- Ca2AsH (P4/nmm), (100) surface, 6.5 Å film: SCAN+rVV10 electron affinity 1.70 eV
- Y₅Ge₃C (P6₃/mcm, no. 193), Zn_Ge, 1 in 12: HSE06 average DOS within approximately ±0.4 eV of the Fermi level 0.319 states/eV per atom
- YScAg₄(101) surface (P4/mmm, no. 123), 10.0 Å film: r²SCAN+rVV10 surface energy σ 1.68 J/m^2
- Al₂AsSb (P3m1, no. 156), v_As× (site 1 of 2), 32-atom cell: RS-DDH (remark: doubtful) net spin magnetization integrated over the cell 0.500 Bohr magnetons, largest local spin magnetic moment μ_spin 0.037 Bohr magnetons
- Sc₃PdNi₂(110) surface (P4/mmm, no. 123), 6.7 Å film: r2SCAN surface energy σ 1.40 J/m^2
- CdZnSn₂Sb₄ (Ama2, no. 40): HSE06 (remark: doubtful: it includes the strain energy of another functional's geometry) E_f -0.07 eV per atom
- KEuPdO₃(100) surface (C2/m, no. 12), 18.9 Å film: HISS IP 4.53 eV
- La₂YRhPd₂Sn₃ (Amm2, no. 38): MACE-MPA-0 (machine-learned potential) (remark: without LO-TO splitting) ω_max(Γ) 177 cm^-1